Calculated properties

We ran PBE0-D3(BJ) on r²SCAN+rVV10 geometries on one N2 molecule in amorphous As2Se3 (remark: not checked against measurements; a learned potential made the glass) and found that its energy of solution at the energetically preferred site (w.r.t. the free gas, negative means bound, median of 5 model cells) is -0.19 eV. When one Ar atom in Zr2Al2O7 (amorphous) is calculated with PBE0-D3(BJ) on r²SCAN+rVV10 geometries (remark: not checked against measurements; a learned potential made the glass), the energy of solution at the energetically preferred site (w.r.t. the free gas, negative means bound, median of 5 model cells) is 1.32 eV. When one HF molecule in Si52N56H16 supercell representing Si-rich amorphous SiN:H with 13 at% H is calculated with r²SCAN on r²SCAN+rVV10 geometries (remark: not checked against measurements; the glass is a bond-switching model; for the intact gas, which may also react with the glass), the energy of solution at the energetically preferred site (w.r.t. the free gas, negative means bound, median of 5 model cells) is -0.49 eV. When one H2 molecule in ZnSnO3 (amorphous) is calculated with rev-vdW-DF2 on r²SCAN+rVV10 geometries (remark: not checked against measurements; a learned potential made the glass; for the intact gas, which may also react with the glass; in some cells a lower site may be missing), the energy of solution at the energetically preferred site (w.r.t. the free gas, negative means bound, median of 3 model cells) is 0.37 eV. We ran PBE0-D3(BJ) on r²SCAN+rVV10 geometries on one NH3 molecule in amorphous Si30B8O72 (borosilicate glass, 4 B : 15 Si) (remark: not checked against measurements; the glass is a bond-switching model) and found that its energy of solution at the energetically preferred site (w.r.t. the free gas, negative means bound, median of 5 model cells) is -1.06 eV. We ran PBE0-D3(BJ) on r²SCAN+rVV10 geometries on one CH4 molecule in GeSe2 (amorphous) (remark: not checked against measurements; a learned potential made the glass; in some cells counted from a lower form of the glass) and found that its energy of solution at the energetically preferred site (w.r.t. the free gas, negative means bound, median of 5 model cells) is -0.30 eV. When one Cl2 molecule in GeS2 (amorphous) is calculated with PBE0-D3(BJ) on r²SCAN+rVV10 geometries (remark: not checked against measurements; a learned potential made the glass; for the intact gas, which may also react with the glass), the energy of solution at the energetically preferred site (w.r.t. the free gas, negative means bound, median of 5 model cells) is -0.51 eV. When one triplet O2 molecule in amorphous SnO2 is calculated with r²SCAN on r²SCAN+rVV10 geometries (remark: not checked against measurements; a learned potential made the glass; the search can miss sites where the gas takes an electron or reacts), the energy of solution at the energetically preferred site (w.r.t. the free gas, negative means bound, median of 5 model cells) is 1.34 eV. When one Kr atom in hydrogenated amorphous silicon, with 10% H (modelled as H12Si108) is calculated with r²SCAN on r²SCAN+rVV10 geometries (remark: not checked against measurements; a learned potential made the glass), the energy of solution at the energetically preferred site (w.r.t. the free gas, negative means bound, median of 5 model cells) is 0.47 eV. We ran PBE0-D3(BJ) on r²SCAN+rVV10 geometries on one triplet O2 molecule in Y2O3 (amorphous) (remark: not checked against measurements; a learned potential made the glass; the search can miss sites where the gas takes an electron or reacts; in some cells counted from a lower form of the glass, or the gas is partly an ion, which semilocal DFT favours, or some of the gas's spin passes to the glass, or another electronic state may be lower) and found that its energy of solution at the energetically preferred site (w.r.t. the free gas, negative means bound, median of 5 model cells) is 0.80 eV.